[ωB97M-V/SMD//B3LYP-D4] second intermediate in the aqueous oxidation of the Ge-Ge bond of GeH(GeH3)(OH)-GeH3 (a cluster model of germanium) by H2O2 with HCl, 3 further explicit waters, etchant at 1 mol/L, its parts already together, multistep oxidation; at this point: adduct: Ge–Ge(leaving group) Wiberg bond index = 0.96, intrinsic atomic orbital partial charge on the central germanium atom = 0.51 e, IAO partial charge of the leaving germanium atom = 0.29 e
[ωB97M-V/SMD//B3LYP-D4] the first transition state in the aqueous cleavage of the Ge-Ge bond of Ge(OH)3-GeH3 (a cluster model of germanium) by HF with H3O⁺, 3 further explicit waters, etchant at 1 mol/L, its parts already together, associative path; at this point: Ge-F forms and 2 H transfers: Ge–Ge(leaving group) Wiberg bond index = 0.91, intrinsic atomic orbital partial charge on the central germanium atom = 1.33 e, IAO partial charge of the leaving germanium atom = 0.32 e, Ge-F Wiberg bond order (forming bond) = 0.19